Within revPBE, VMo2B6 [R-3m] (remark: doubtful: it includes the strain energy of another functional's geometry) is found to have an alloy formation enthalpy from the P6/mmm parent compounds VB2 and MoB2 of 0.710 meV/atom.